Formula  Space group  Case  Functional  Workfunction [eV]
PdBa(001) surface  No. 63  half a plane of PdBa termination above PdBa  DFT (r2SCAN)  2.6